cubic Ir4Sn7Ge (iridium tin germanide) in P-43m by DFT-r2SCAN -> imaginary part of the interband dielectric function averaged over 800–2500 nm 25.5, ⟨σ_abs⟩/V over the 700–1350 nm band for a small sphere in H₂O 6.4 μm² per μm³, ⟨σ_abs⟩/V over the 400–700 nm band for a small sphere in H₂O 20.1 μm² per μm³
cubic Ca4Ir6O19 (calcium iridium oxide) in I23, wavelength: 633, thickness: 10 by DFT-r2SCAN -> imaginary part of the interband dielectric function averaged over 800–2500 nm 21.2
tetragonal Zr4Mo intermetallic in I4/m by DFT-r2SCAN -> imaginary part of the interband dielectric function averaged over 800–2500 nm 44.5, ⟨σ_abs⟩/V over the 700–1350 nm band for a small sphere in H₂O 4.9 μm² per μm³, ⟨σ_abs⟩/V over the 400–700 nm band for a small sphere in H₂O 12.4 μm² per μm³
Dy4MgRu in F-43m by DFT-r2SCAN -> imaginary part of the interband dielectric function averaged over 800–2500 nm 40.5, ⟨σ_abs⟩/V over the 700–1350 nm band for a small sphere in H₂O 5.4 μm² per μm³, ⟨σ_abs⟩/V over the 400–700 nm band for a small sphere in H₂O 14.5 μm² per μm³
CaPt4Sn12 in Im-3 by DFT-r2SCAN -> imaginary part of the interband dielectric function averaged over 800–2500 nm 58.0, ⟨σ_abs⟩/V over the 700–1350 nm band for a small sphere in H₂O 5.1 μm² per μm³, ⟨σ_abs⟩/V over the 400–700 nm band for a small sphere in H₂O 13.8 μm² per μm³
orthorhombic Zr3AlN (zirconium aluminum nitride) in Cmcm by DFT-r2SCAN -> imaginary part of the interband dielectric function averaged over 800–2500 nm 21.3, ⟨σ_abs⟩/V over the 700–1350 nm band for a small sphere in H₂O 6.1 μm² per μm³, ⟨σ_abs⟩/V over the 400–700 nm band for a small sphere in H₂O 15.8 μm² per μm³
orthorhombic Sc3Si5 (scandium silicide) in Fdd2 by DFT-r2SCAN -> imaginary part of the interband dielectric function averaged over 800–2500 nm 34.9, ⟨σ_abs⟩/V over the 700–1350 nm band for a small sphere in H₂O 4.4 μm² per μm³, ⟨σ_abs⟩/V over the 400–700 nm band for a small sphere in H₂O 12.2 μm² per μm³
tetragonal RuPt2 intermetallic in P4/nmm by r²SCAN+rVV10 -> imaginary part of the interband dielectric function averaged over 800–2500 nm 98.4, ⟨σ_abs⟩/V over the 700–1350 nm band for a small sphere in H₂O 1.5 μm² per μm³, ⟨σ_abs⟩/V over the 400–700 nm band for a small sphere in H₂O 8.1 μm² per μm³
hexagonal Sc4Si7 (scandium silicide) in P-6m2 by DFT-r2SCAN -> imaginary part of the interband dielectric function averaged over 800–2500 nm 50.4, ⟨σ_abs⟩/V over the 700–1350 nm band for a small sphere in H₂O 4.1 μm² per μm³, ⟨σ_abs⟩/V over the 400–700 nm band for a small sphere in H₂O 13.1 μm² per μm³
orthorhombic In6Ga intermetallic in Pbcm by DFT-r2SCAN -> imaginary part of the interband dielectric function averaged over 800–2500 nm 104.0, ⟨σ_abs⟩/V over the 700–1350 nm band for a small sphere in H₂O 1.0 μm² per μm³, ⟨σ_abs⟩/V over the 400–700 nm band for a small sphere in H₂O 4.6 μm² per μm³
tetragonal Ni2Ir2Pt intermetallic in I4/mmm by DFT-r2SCAN -> imaginary part of the interband dielectric function averaged over 800–2500 nm 88.3, ⟨σ_abs⟩/V over the 700–1350 nm band for a small sphere in H₂O 2.0 μm² per μm³, ⟨σ_abs⟩/V over the 400–700 nm band for a small sphere in H₂O 9.9 μm² per μm³
cubic Mg2ZrIr intermetallic in Fm-3m by DFT-r2SCAN -> imaginary part of the interband dielectric function averaged over 800–2500 nm 28.3, ⟨σ_abs⟩/V over the 700–1350 nm band for a small sphere in H₂O 3.0 μm² per μm³, ⟨σ_abs⟩/V over the 400–700 nm band for a small sphere in H₂O 23.8 μm² per μm³
hexagonal Zn2GaAl3 intermetallic in P63/mmc by DFT-r2SCAN -> imaginary part of the interband dielectric function averaged over 800–2500 nm 141.9, ⟨σ_abs⟩/V over the 700–1350 nm band for a small sphere in H₂O 0.7 μm² per μm³, ⟨σ_abs⟩/V over the 400–700 nm band for a small sphere in H₂O 2.6 μm² per μm³
tetragonal BaTi5N6 (barium titanium nitride) in P4/nmm by DFT-r2SCAN -> imaginary part of the interband dielectric function averaged over 800–2500 nm 13.9, ⟨σ_abs⟩/V over the 700–1350 nm band for a small sphere in H₂O 11.3 μm² per μm³, ⟨σ_abs⟩/V over the 400–700 nm band for a small sphere in H₂O 21.6 μm² per μm³
rhombohedral Ba2Mg17 intermetallic in R-3m by DFT-r2SCAN -> imaginary part of the interband dielectric function averaged over 800–2500 nm 52.1, ⟨σ_abs⟩/V over the 700–1350 nm band for a small sphere in H₂O 3.0 μm² per μm³, ⟨σ_abs⟩/V over the 400–700 nm band for a small sphere in H₂O 11.9 μm² per μm³
Ba2Pt2Zn in I4/mmm by DFT-r2SCAN -> imaginary part of the interband dielectric function averaged over 800–2500 nm 5.8, ⟨σ_abs⟩/V over the 700–1350 nm band for a small sphere in H₂O 7.5 μm² per μm³, ⟨σ_abs⟩/V over the 400–700 nm band for a small sphere in H₂O 18.6 μm² per μm³